RPBE-D3//r2SCAN+rVV10 predicts that BBr3 adsorbed on hydroxylated α-Al2O3(0001), with 15.3 bridging OH per nm² (coverage 0.73 per nm², intact) (remark: not checked against measurements; a bond of the surface opens) has an electronic adsorption energy ΔE_ads, exothermic negative of -1.45 eV.